Calculated properties

Crystal, Space group, System, Theory, Remark, Base-10 logarithm of the solid solubility of bromine at 100 °C in atoms per matrix atom, Base-10 logarithm of the solid solubility of bromine at 400 °C in atoms per matrix atom, Base-10 logarithm of the solid solubility of bromine at 800 °C in atoms per matrix atom
Pt, #225, "Br interstitial defect, under 1 bar of Br2, if no compound forms", RPBE on rescaled r²SCAN geometries, "not checked against measurements; run without spin, though r2SCAN would give the crystal moments; the small cell strains the interstitial, raising its energy", -94.3, -54.5, -36.0
Pd, #225, "Br interstitial defect, under 1 bar each of HBr and H2, if no compound forms", RPBE on rescaled r²SCAN geometries, "not checked against measurements; run without spin, though r2SCAN would give the crystal moments; the small cell strains the interstitial, raising its energy", -66.7, -39.5, -26.7
Ti2N, #136, "Br interstitial defect, under 1 bar each of HBr and H2, if no compound forms", PBEsol on rescaled r²SCAN geometries, not checked against measurements, -60.3, -35.7, -24.2